Q: What does DFT (r2SCAN) give for Ta at the Σ3 (112)[1-10] symmetric tilt grain boundary (coherent twin) in bcc Mo (substituting for Mo, 1.37 solute atoms per nm²) (remark: the solute's site lies off the boundary plane)?
A: The d_min(Ta-Mo) is 2.76 angstrom, the Bader partial charge on the Ta solute is 0.61 e and the solute-induced expansion normal to the boundary (relative to the clean boundary) is 0.02 angstrom.